The reaction O-W(NtBu)2(NMe2)* + H2O → O-W(NtBu)2(OH)* + HNMe2 (co-reactant's ligand exchange; following O-H* + W(NtBu)2(NMe2)2 → O-W(NtBu)2(NMe2)* + HNMe2; the grafted W is bonded to one O of the surface) on silanol-terminated SiO2(101) in the α-cristobalite structure, αOH = 4.9 OH/nm² (single silanols only) (1.63 nm² cell) was studied in ωB97M-V//r2SCAN+rVV10 (remark: not checked against measurements), where its reactant adsorption energy (negative if bound) equals -0.67 eV, its ΔE_rxn from the separated reactants to the separated products equals 0.10 eV, its E_rxn at the most stable site found (separated products vs. separated reactants) equals -0.03 eV, its reaction energy from separated reactants to adsorbed products, before desorption equals -0.83 eV and its E_des of the gaseous product equals 0.93 eV. The etch step (*Si)3SiF + H2O(g) → (*Si)3Si(OH) + HF(g) (H2O replacing F) on F-terminated Si(111) (one F per surface Si atom) (1.15 nm² cell) was studied in HSE06-D3(BJ)//r2SCAN+rVV10 (remark: not checked against measurements), where its E_ads of the reactant (negative if bound) equals -0.18 eV, its ΔE (separated reactants → separated products) equals 0.22 eV, its reaction energy from separated reactants to adsorbed products equals 0.05 eV and its desorption energy of the gas-phase product equals 0.17 eV.